According to r2SCAN+rVV10 and r2SCAN, ordered Ga0.75Al0.25Se (space group P63mc, #186) has a maximum thickness-shear-mode (TSM) coupling coefficient k² of 0.2 %, a maximum effective transverse piezoelectric stress constant of a clamped thin film of 0.05 C/m² and a maximum energy harvesting figure of merit of 0.05 GPa. According to r²SCAN, Zn2SrBaO2Te2 (space group P3m1, #156) has a maximum thickness-shear-mode (TSM) coupling coefficient k² of 3.8 %, a maximum effective transverse piezoelectric stress constant of a clamped thin film of 0.28 C/m² and a maximum energy harvesting figure of merit of 0.79 GPa. At the r²SCAN level, Ti3ZnLa2O10 (space group I-4m2, #119) shows a maximum thickness-shear-mode (TSM) coupling coefficient k² of 0.0 %, a maximum effective transverse piezoelectric stress constant of a clamped thin film of 0.04 C/m² and a maximum energy harvesting figure of merit of 0.01 GPa. According to r²SCAN, Bi2Ni4Zr3Sb2 (space group I-42m, #121) has a maximum thickness-shear-mode (TSM) coupling coefficient k² of 0.1 %, a maximum effective transverse piezoelectric stress constant of a clamped thin film of 0.10 C/m² and a maximum energy harvesting figure of merit of 0.05 GPa.